Simulation summary

InGaSb2 [P3m1], -3% uniaxial strain along [11-20] by DFT-PBEsol => lattice parameter along the a axis 4.455 angstrom, length of lattice vector c 7.388 angstrom, theoretical density 5.715 g/cm³, average nearest-neighbor distance 2.685 angstrom, shortest bond length from Sb to its first coordination sphere 2.653 angstrom, d_max from Sb to its first coordination shell 2.818 angstrom
KLaZrTiO₆ [I4̄, No. 82] by DFT (r2SCAN) => lattice parameter along the a axis 5.622 angstrom, length of lattice vector c 8.151 angstrom, theoretical density 5.325 g/cm³, average nearest-neighbor distance 2.109 angstrom, shortest bond length from O to its first coordination sphere 1.971 angstrom, d_max from O to its first coordination shell 2.093 angstrom
Li₃AuNi₂O₄ [Fddd, No. 70] by PBE+U => lattice parameter along the a axis 6.513 angstrom, b lattice parameter 7.532 angstrom, length of lattice vector c 19.05 angstrom
Sm2NiSe4 [Fd-3m] by DFT-PBE => lattice parameter along the a axis 11.55 angstrom